First-principles data

(1 1 1)-oriented Pd2Na4O surface (space group No. 129) by DFT-r2SCAN => vacuum work function 2.6 eV
AlGeO3 (space group No. 193), start: r²SCAN, carriers: holes by G0W0 from r2SCAN, with spin-orbit coupling where it matters, at 300 K => G0W0 hole density-of-states effective mass 0.90 m_e